Simulation summary

- orthorhombic RhSi (space group Pnma, no. 62), Rh-site Mn (Mn(Rh)): PBEsol on r²SCAN geometries (remark: not checked against measurements) solution energy (against bulk Mn and bulk Rh) 1.36 eV
- additional calcium atom in the amorphous Zr₂Al₂O₇ matrix, in charge state +2, EF = (E_VBM + E_CBM)/2, averaged over the most favourable site per cell: HSE06 on r²SCAN geometries (remark: not checked against measurements; a learned potential made the glass) solution energy (against a free Ca atom) -5.95 eV
- cubic ZrC (space group Fm3̄m, no. 225), C-site Sn (Sn(C)): PBEsol on r²SCAN geometries (remark: not checked against measurements) solution energy (against bulk Sn and diamond) 5.47 eV
- cubic Ni₃Si (space group Pm3̄m, no. 221), interstitial vanadium: RPBE on r²SCAN geometries (remark: not checked against measurements; it pushes an atom of Ni off its site) solution energy (against bulk V) 3.46 eV
- TiSi (space group Pnma), Y on Si's site, rich limits set by the pure elements or spontaneous vacancies, ignoring other compounds: DFT-r2SCAN (remark: not checked against measurements) solution energy (Ti-rich, Y from bulk Y) 3.14 eV, solution energy (Si-rich, Y from bulk Y) 4.75 eV
- amorphous organosilicate dielectric (SiCOH) containing one -CH3 group per silicon atom (simulated as Si₂₂C₂₂O₃₃H₆₆), one Kr atom, most favorable site in one cell, center to nearest glass atom 2.84 Å before insertion, shortest contact after insertion 2.95 Å for Kr–H: PBE0-D3(BJ) on r²SCAN+rVV10 geometries (remark: not checked against measurements; the glass is a bond-switching model) solution energy (from the free gas, negative if bound) -0.26 eV
- H₁₂Si₁₀₈ model of a-Si:H with 10% H, one Kr atom, most favorable site in one cell, center to nearest glass atom 2.48 Å before insertion, shortest contact after insertion 2.69 Å for Kr–H: r²SCAN+rVV10 (remark: not checked against measurements; a learned potential made the glass) solution energy (from the free gas, negative if bound) -0.11 eV, zero-point correction to the solution energy 0.01 eV
- extra Co atom in amorphous SiO₂ with one OH group per six Si, in charge state -1, EF = (E_VBM + E_CBM)/2, averaged over the most favourable site per cell: PBEsol on r²SCAN geometries (remark: not checked against measurements; the glass is a bond-switching model) solution energy (against bulk Co) 4.49 eV, solution energy (against a free Co atom) -1.33 eV
- tetragonal Ti₂CN (space group I4₁/amd, no. 141), Ti-site Sb (Sb(Ti)), ordered phase of the alloy: RPBE on r²SCAN geometries (remark: not checked against measurements) solution energy (against bulk Sb and bulk Ti) 7.17 eV
- ZrN (space group Fm-3m), interstitial O, most stable site, O next to 4 Zr and 4 N, O taken from H2O with release of H2: PBEsol on rescaled r²SCAN geometries (remark: not checked against measurements) solution energy (without zero-point energy) 2.27 eV, solution energy (with zero-point energy from r2SCAN) 2.09 eV
- RuSi (space group Pm-3m), Co on Ru's site: PBEsol on r²SCAN geometries (remark: not checked against measurements; a structure wasn't relaxed in its final electronic state) solution energy (against bulk Co and bulk Ru) 0.81 eV
- hexagonal NbN (space group P6̄m2, no. 187), N-site Rh (Rh(N)): PBEsol on r²SCAN geometries (remark: not checked against measurements) solution energy (against bulk Rh and N2) 8.94 eV